DFT results

At the r2SCAN+rVV10 level, TiSi2(010) [Cmcm] grown on polar orthorhombic ZrO2(100) shows a smallest cross-interface atomic separation of 1.93 Å and an interface dipole (ID) of -0.19 eV. At the r2SCAN with hybrid band edges level, the 4H-SiC–BeSrO2 interface (remark: a learned potential made the glass) shows a valence-band offset ΔEv (barrier for holes from 4H-SiC into BeSrO2) of 2.676 eV. According to r2SCAN+rVV10, Ti2AlN(0001) grown on BaZnO2(0001) has a smallest cross-interface atomic separation of 1.94 Å and an interface dipole (ID) of 2.50 eV. At the r2SCAN level, the ZrO2–crystalline HfNbN2 interface, with 2 O/nm² at the interface (remark: a learned potential made the glass; this method failed its lab check) shows an effective work function of 3.870 eV. According to r2SCAN+rVV10, TaN(10-10) [P-6m2] grown on YPt3(100) has a work of interfacial separation of 2.88 J/m², a smallest cross-interface atomic separation of 2.10 Å and a work function of TaN minus that of YPt3 of 1.45 eV. According to r2SCAN+rVV10, Fm-3m Rh2P(110) on Pm-3m MgAg(110) has a work of interfacial separation of 2.55 J/m², a smallest cross-interface atomic separation of 2.53 Å and a work function of Rh2P minus that of MgAg of 0.75 eV. According to r2SCAN+rVV10 with HSE06 band edges, CdGeAs2(110) with an InSe(0001) [P63/mmc] overlayer has a valence-band offset (InSe minus CdGeAs2) of -0.59 eV and a conduction-band offset (InSe minus CdGeAs2) of 0.08 eV. At the r2SCAN level, AuSi on amorphous Al2O3 (remark: a learned potential made the glass; this method failed a lab check: effective work function on HfO₂) shows an effective work function of 4.366 eV. At the r2SCAN+rVV10 level, orthorhombic BiVO4(010) grown on BaMg2P2(0001) shows a work of interfacial separation of 1.09 J/m², a smallest cross-interface atomic separation of 1.98 Å and an interface dipole (ID) of 0.87 eV. At the r2SCAN+rVV10 level, a W(100) contact to 1L-α-In2Se3 (octahedral In down) (remark: the sheet didn't stay whole) shows a work per unit area to rigidly separate the interface of 5.323 J/m², an interlayer distance of 1.792 Å, a contact work function of 4.221 eV and a VL shift on addition of the two-dimensional layer of 0.613 eV. At the r2SCAN+rVV10 with HSE06 band edges level, I-4 ZnGa2S4(100) on P4/nmm WO3(001) shows a valence-band offset (ZnGa2S4 minus WO3) of -0.61 eV and a conduction-band offset (ZnGa2S4 minus WO3) of 1.30 eV. According to r2SCAN, Ge in place of Si at the interface of C54-TiSi2(010) on Si(001) (1.35×10¹⁴ per cm²) (remark: the contact is strongly strained; an idealized interface; this method failed its lab check) has a ΔE vs. main interface site (Si site, Si interior) of 0.11 eV, a ΔE (substituting for Si in Si atomic layer 7, with respect to the main interfacial site) of 0.10 eV, a solute energy relative to the main interface site (Si site, third atomic layer on the Si side) of 0.10 eV, an energy change on moving the impurity from the main interface site to a substitutional site in the second atomic layer of Si of 0.00 eV, an E(Si site, 1st atomic layer of Si) − E(main interface site) of 0.13 eV and an impurity energy on the silicon sublattice deep inside the C54-TiSi2 layer, measured from the main interface site of 0.28 eV. According to r2SCAN+rVV10, Os(0001) on Pd2Si(10−11) (Fe2P type) has a work of separation (WoS) of 3.52 J/m², an adhesion energy Wad (capped at twice the metal's surface energy) of 3.52 J/m², a Young's contact angle of 92 degrees and an interfacial distance of 1.92 Å. In the lab, the interface of Si with ZrO2 shows a valence band offset of 3.2 eV (in size). According to r2SCAN with hybrid band edges, amorphous ZrO2 on Si(001) (remark: a learned potential made the glass; this method failed its lab check) has a valence-band offset ΔEv (barrier for holes from Si into ZrO2) of 3.29 eV and an IPE barrier Φe of 2.24 eV. At the r2SCAN+rVV10 level, Pm-3m MgAg(110) on Pmc21 AlInN2(100) [wurtzite (11-20)] shows a smallest cross-interface atomic separation of 2.00 Å and an interface dipole (ID) of -0.33 eV. According to r2SCAN, the ZrB12/β-Ga2O3(-201) interface has a specific interfacial energy of -1.08 J/m².